Q: What does PBEsol + Landauer transport give for the (31-43) twin interface in WC-type TaN (remark: the same calculation in r2SCAN missed its lab check on pure metals' clean boundaries; a lower structure may exist; sensitive to the cell, as the crystal has few channels)?
A: The specific resistance is 70.3 fΩ m², the mean electron reflection probability is 74.5 % and the Landauer conductance per area is 0.01060 ×10¹⁵ S/m².

Q: What does rev-vdW-DF2 give for CH₂CH on the Al-terminated (10-11) surface of Ni₂Al₃ (remark: this method missed its lab check)?
A: The formation energy (against CH4(g) and H2(g)) is 1.52 eV.

Q: What does r2SCAN meta-GGA give for zirconium-site iron (FeZr) in orthorhombic ZrSi₂ (zirconium disilicide) (Cmcm) (Δμi ≤ 0 and vacancy E_f ≥ 0 as the only bounds on the rich limits, no limits from other compounds) (remark: not checked against measurements; may not be converged with the cell's size)?
A: The solution energy (Zr-rich, Fe from bulk Fe) is 3.12 eV and the solution energy (Si-rich, Fe from bulk Fe) is 1.53 eV.

Task: estimate the r²SCAN molecular dynamics result for the recoil ejection of Zn from the surface of bare zinc-blende ZnS(110) (outward normal impulse on the zinc atom, bound to the surface via 3 sulfur neighbors and recessed 0.56 Å from the highest atom, recoil energy 7.413 eV, one trajectory in a 1.22 nm² cell at 0 K).
Answer: force pulling the Zn back (at 12.76 fs) 1.55 eV/Å, force pulling the Zn back (at 23.02 fs) 2.15 eV/Å, force pulling the Zn back (at 36.45 fs) 2.71 eV/Å, force pulling the Zn back (at 49.23 fs) 2.84 eV/Å, force pulling the Zn back (at 67.81 fs) 2.71 eV/Å and force pulling the Zn back (at 91.54 fs) 1.50 eV/Å

Q: What does r²SCAN+rVV10 give for a single O adatom on Zn(0001) (remark: not checked against measurements)?
A: The adsorption energy from the free atom (negative if bound) is -5.064 eV.

Task: estimate the HSE06 on r²SCAN geometries result for an O atom (bonded to 3 In; 3.20 Å from the defect) at an O vacancy holding two H (charge 0; as two H on metals; the missing O was bonded to 3 In; nearest metals In at 2.0 Å, In at 2.3 Å, In at 2.5 Å, Zn at 2.9 Å and In at 3.4 Å) in a-In-Zn-O (cation ratio In:Zn = 5:1) (remark: such values missed their lab check; a learned potential made the glass).
Answer: quadrupole coupling C_Q of ¹⁷O 5.28 MHz

Q: What does rev-vdW-DF2 give for the reaction MoF₅(gas) + 39/4 SiH₂Cl₂(gas) ⟶ MoSi₂(solid) + 5/4 SiF₄(gas) + 13/2 SiHCl₃(gas) + 13/2 H₂(gas) (remark: this method missed its lab check, putting depositions too far uphill)?
A: The electronic reaction energy is -7.85 eV, the reaction free energy with each gas at 1 bar (200 °C) is -9.01 eV, the reaction free energy with each gas at 1 bar (300 °C) is -9.21 eV and the reaction free energy with each gas at 1 bar (400 °C) is -9.42 eV.

Task: estimate the rev-vdW-DF2//r²SCAN+rVV10 result for the etch step (*N)3Si(NH2) + HCl(g) → (*N)3SiCl + NH3(g) (HCl replacing NH2) on β-Si3N4(10-10) with 4.5 NH2 and 4.5 NH per nm² (1.32 nm² cell) (remark: r2SCAN+rVV10 missed its lab check on barriers; a higher saddle may lie on the way; a lower path may exist; the saddle covers only a later part of the step; the saddle covers only part of the step).
Answer: reverse barrier (from the adsorbed products) 0.51 eV

Q: What does CCSD(T)//ωB97X-D3(BJ) give for gaseous ZrCl2(OiPr) (name: dichloro(isopropoxo)zirconium) (remark: not checked against measurements)?
A: The vertical ionization energy is 7.25 eV, the adiabatic ionization energy is 7.01 eV, the vertical electron affinity is 0.94 eV, the adiabatic electron affinity is 1.02 eV and the anion vertical detachment energy is 1.08 eV.

Q: What does r²SCAN on HSE06 geometries give for a pair made of hafnium-site titanium and an oxygen interstitial (Ti_Hf–Oᵢ) in polar orthorhombic hafnia (Pca2₁) (charge -1, spin 1/2, about C1 symmetry, nucleus: Hf with 7 O at 2.06 to 2.23 Å, 2.06 Å from the atom with the most spin) (remark: this charge is never the stable one; the electron may be partly the host's own)?
A: The net spin on the atom (in its Voronoi cell) is -0.009 electrons.

Task: estimate the PBEsol ΔSCF on r²SCAN+rVV10 geometries result for a C atom (in a molecule with no bond to the surface; bonded to H, O and 2 C) of intact adsorbed AlMe2(OiPr) on H/Ru(0001) (1 ML, fcc hollow) (adsorbed at an areal density of 0.99/nm²) (remark: not checked against measurements; at best metastable, as a reacted form is lower).
Answer: core-level C 1s binding-energy shift (relative to C bonded to H, O and 2 C in gaseous AlMe2(OiPr), after adding the adsorbate-free surface's work function) -1.62 eV

Q: What does rev-vdW-DF2//r²SCAN+rVV10 give for the etch step *NiI + *I → NiI2(g) (the Ni is an adatom, and takes I from the terrace) on Ni(111) with 1.2 I per nm² on its terrace (0.83 nm² cell) (remark: not checked against measurements; the open-shell product is less sure)?
A: The reaction energy (to the separated products) is 3.79 eV and the desorption energy of the gaseous product is 4.08 eV.